Calculations on polar orthorhombic ZrO2 (space group Pca2_1) with 3.12% of the cations replaced by Ba and 3.12% by W (stress-free, one quasi-random Zr30BaWO64 cell, uniform polarization reversal with oxygen crossing the cation planes, through Pbcm) with DFT (r2SCAN) (remark: not checked against measurements) yield a switching barrier Eb of 132.0 meV per formula unit, a ΔE between final and initial polarization states, E_final − E_initial, with dopants kept on their original sites of -0.9 meV per formula unit and a spontaneous polarisation along c, taken as half the switched charge of 71.9 μC/cm². Calculations on the reaction Al(hfac)I* → AlI* + hfac* on Al/Cu-terminated θ-CuAl2(101) (hfac: hexafluoroacetylacetonate) with harmonic transition-state theory on optB88-vdW//rev-vdW-DF2 (remark: the same calculation in rev-vdW-DF2 missed its lab check on barriers; the surface itself rearranges) yield a log10 of the forward rate constant in s⁻¹ at 200 °C of -1.8, a log10 of the forward rate constant in s⁻¹ at 300 °C of 0.9, a log10 of the forward rate constant in s⁻¹ at 400 °C of 2.8 and a log10 of the backward rate constant in site⁻¹ s⁻¹ at 300 °C and unit coverages of 8.3. With DFT (r2SCAN), we obtain for the recoil ejection of HfF from the surface of initially bare amorphous HfO2, then modified (O replaced by 2 F: 2.5 per nm²) (kick along the outward normal to the group HfF as a whole with ligands that it shared with its neighbours, which has 3 Hf-O, 3 Hf-F and 1 F-Hf bonds to the surface and whose Hf lies 2.83 Å below the highest atom, 1.19 nm² cell at 0 K) (remark: a learned potential made the glass) a mean Hf–O anchoring bond length, pre-kick of 1.99 angstrom, a mean Hf–F anchoring bond length, pre-kick of 2.31 angstrom, a F–Hf distance (bond to the surface, before recoil) of 2.21 angstrom, a pre-kick Hf-F bond length in the group of 2.14 angstrom, a net charge of the group from Bader analysis before the impulse of 1.93 e and an initial Bader charge of the Hf recoil atom of 2.68 e. With hybrid DFT (HSE06), we obtain for the Mg–vacancy complex (Mg_Zn–V_O) in wurtzite ZnO (net spin 0 μB at charge +2 and 1 μB at charge +1) (remark: one charge is never the lowest (negative U); the pair isn't bound at some charges; such barriers missed their lab check, and real ones can be far lower) a classical hole-capture energy barrier from the crossing of the configuration-coordinate curves, initial charge +1 of 0.11 eV. Calculations on perovskite CaTiO3:K with 2 K on Ca sites and 1 O vacancy in a 8-formula-unit supercell (lowest arrangement found, stress-free, space group Pm) with HSE06 on r2SCAN+rVV10 geometries (remark: not checked against measurements) yield a calculated E_gap of 3.89 eV. Calculations on interstitial O (O_i) in cubic ZrN (space group #225) (most stable site, O next to 4 Zr and 4 N, O taken from O2 gas) with r2SCAN+rVV10 on rescaled r2SCAN geometries (remark: not checked against measurements) yield a dissolution energy neglecting zero-point vibrations of -0.90 eV and a ZPE-corrected solution energy (ZPE from r2SCAN) of -0.83 eV. Calculations on the Al–Y complex (Al_Ge–Y_Ge) in α-quartz GeO2 (charge -1, spin 1/2, about C1 symmetry, nucleus: Ge with 4 O at 1.71 to 1.75 Å, 3.58 Å from the atom with the most spin) with DD-PBE0 on HSE06 geometries (remark: the isotropic part lacks core polarization) yield a ⁷³Ge Fermi contact hyperfine interaction of 1.50 MHz and an anisotropic ⁷³Ge hyperfine coupling constant b (A∥ = a + 2b) of 0.04 MHz. With ωB97M-V/SMD//B3LYP-D4, we obtain for the intermediate in the aqueous oxidation of the Si-Si bond of Si(OH)F-Si on an edge of a ten-atom cage cut from silicon and capped with H, as on a (100) face (a cluster model of silicon) by H2O2 with HCl (3 further explicit waters, etchant at 1 mol/L, its parts already together, multistep oxidation; at this point: adduct) a Wiberg bond order (WBO) of the silicon–silicon bond to the leaving group of 0.89, an IAO-derived charge of the silicon center of 1.15 e and an intrinsic atomic orbital (IAO) charge of the departing silicon of -0.02 e. With PBEsol at r2SCAN's lattice, we obtain for the B–S complex (B_Ga–S_N) in wurtzite GaN (space group #186) (charge +1, Cs symmetry, local vibrational mode: the 3rd highest of 8) (remark: may lie within the host's longitudinal optical band) a harmonic wavenumber of 733 1/cm. Calculations on MeOH adsorbed on Si(111), with one OH on each top Si atom (coverage 0.87 per nm², intact) with rev-vdW-DF2//r2SCAN+rVV10 (remark: not checked against measurements; an idealized termination) yield a ΔE_ads (negative means binding) of -0.79 eV. With r2SCAN+rVV10, we obtain for the reaction Ga(CH3)3(g) + H* → Ga(CH3)2* + CH4(g) (exchange with a surface group; the two bonds swap partners) at a surface Ge atom on H-covered Ge(001)-2×1 (2.56 nm² cell) a ZPE contribution to the surface reaction barrier Ea, referenced to the adsorbed reactant of 0.00 eV, a difference in zero-point energy between the transition state and the separated reactants of 0.02 eV, a zero-point correction to E_ads before reaction of 0.02 eV and a ZPE(separated products) − ZPE(separated reactants) of 0.08 eV. Calculations on an N atom (in C2H6N; bonded to 2 C, and to 3 Ta of the surface) of reacted SiMe2(NMe2)2 (split into C4H12NSi (on Ta) and C2H6N (on Ta)) on bare θ-TaN(0001), ending in Ta (coverage 1.12 per nm²) with PBEsol ΔSCF on r2SCAN+rVV10 geometries (remark: its lab check passed, but had no case like this; the surface is metastable, as it has a lower form; other products may be lower) yield a BE(N 1s) relative to the Fermi edge with single-line experimental calibration of 399.62 eV and a ΔEB(N 1s) relative to the substrate line of 1.40 eV.